Crystal, Symmetry, Theory, ρλ along the worst axis [×10⁻¹⁶ Ω m²]
Ti₃MoIr₂, Cmmm, r²SCAN, 29.8
CaPt₄Ge₂, P4₂/mnm, r²SCAN, 25.3